DFT results

When Mg10Ag3Ga3 (P-62m) is calculated with r²SCAN (remark: metallic, and in good metals electrons carry most of the heat), the bulk over shear modulus is 1.62, the longitudinal sound speed is 4.81 km/s, the transverse sound speed is 2.80 km/s, the mean sound speed is 3.10 km/s, the Debye temperature is 341 K and the minimum lattice thermal conductivity is 0.79 W/(m K).